Formula; System; Theory; Remark; Stable charge state q for E_F anywhere in the Si0.5Ge0.5 band gap [e]
Si dangling bond (backed by three O) with added F near the interface of SiO2 on Si0.5Ge0.5(001) strained to Si; in the amorphous SiO2, 3.2 Å away from interface 2; HISS; "one site in one model; shallow levels aren't counted; a lower structure may be missing"; 0.00